Computed values

In$_2$MnTi$_2$S$_6$ (space group C2/m) / mBEEF / DOS near E$_F$ (about ±0.4 eV): 0.322 states/eV per atom / spin polarization ratio near the Fermi energy: 18.84 % / largest on-site spin moment: 4.327 μ_B
Ag5In (space group R32) / BLYP / DOS near E$_F$ (about ±0.4 eV): 0.287 states/eV per atom
HfZr$_3$Rh$_4$Cu$_4$Zn$_4$ (space group I222) / SG4 / DOS near E$_F$ (about ±0.4 eV): 0.598 states/eV per atom
beta-PdCu, Pd-site Ag, substitution level 1/16 / HSE06 / DOS near E$_F$ (about ±0.4 eV): 0.236 states/eV per atom
Sr3Pd6Bi2Sb (space group P-3m1) / HSE12s / DOS near E$_F$ (about ±0.4 eV): 0.268 states/eV per atom
Ti5InGa2 (space group I4/mcm), neutral Ga vacancy, 32-atom cell / r²SCAN / DOS near E$_F$ (about ±0.4 eV): 1.087 states/eV per atom
Sr$_2$CuO$_3$ (space group Immm), O-site H (next to 1 Cu), substitution level 1/15 / r²SCAN / DOS near E$_F$ (about ±0.4 eV): 0.172 states/eV per atom
Ti$_4$Zr$_2$C$_5$ (space group R-3m), neutral Ti self-interstitial, 33-atom simulation cell / r2SCAN+SOC / DOS near E$_F$ (about ±0.4 eV): 0.508 states/eV per atom